First-principles data

| crystal | symmetry | functional | mean distance from the Br site to its 2 nearest neighbours [Å] |
|---|---|---|---|
| CuBr3 | C2/m | r2SCAN+D3(BJ) | 2.498 |